Calculated properties

compound & case & method & remark & reaction energy per molecule (from the uncoated surface and the gas, negative if favourable) [eV] & work function of the uncoated surface [eV] \\
\hline
bare Cu(111) & ordered monolayer of the phosphonic acid C11H23O3P (R-PO(OH)2 → RPO3H* + ½ H2, R = undec-10-enyl), 5.21 molecules per nm², 2 per cell & r2SCAN+rVV10 on rev-vdW-DF2 geometries & not checked against measurements & -2.44 & 4.95 \\